Compound, Space group, Functional, Remark, N(E) within ~0.4 eV of EF [states/eV per atom]
Cl3 Zr1, P63/mcm, PBE+D3(BJ), doubtful, 0.274